Computed values

GGA-PBE gives V6Ta2Zr in #164 a net magnetic moment μ of 0.00 μ_B/atom.
r²SCAN gives Mn3NiSi in Cm a net magnetic moment μ of 0.66 μ_B/atom.
r²SCAN predicts that ZnCs2Si in #63 has a net magnetic moment μ of 0.00 μ_B/atom.
r²SCAN predicts that Li4GeO5 in #12 has a net magnetic moment μ of 0.00 μ_B/atom.
r²SCAN predicts that Cs2CdTl7 in P42/mcm has a net magnetic moment μ of 0.00 μ_B/atom.
r²SCAN gives Nd8Pt9Sb7 in F-43m (remark: 4f moments left out) a net magnetic moment μ of 0.00 μ_B/atom.
r2SCAN+rVV10 gives TaPO2N2 in #15 a net magnetic moment μ of 0.00 μ_B/atom.
r²SCAN gives D03 Mg3La a net magnetic moment μ of 0.00 μ_B/atom.
r2SCAN+U predicts that Co2Ni2ZnO8 in #44 has a net magnetic moment μ of 0.00 μ_B/atom.
r²SCAN gives BaMg2CdIn in I4mm a net magnetic moment μ of 0.00 μ_B/atom.
r2SCAN+rVV10 predicts that CdBiSe2Br in #12 has a net magnetic moment μ of 0.00 μ_B/atom.
r²SCAN gives CoLiNaN in #47 a net magnetic moment μ of 0.00 μ_B/atom.
GGA-PBE gives TiBH in #194 a net magnetic moment μ of 0.00 μ_B/atom.
r²SCAN gives Co9H in #12 a net magnetic moment μ of 1.59 μ_B/atom.
r²SCAN gives Cs5Pt4Tl in P-42m a net magnetic moment μ of 0.00 μ_B/atom.
GGA-PBE gives VNaTe2 in #164 a net magnetic moment μ of 0.50 μ_B/atom.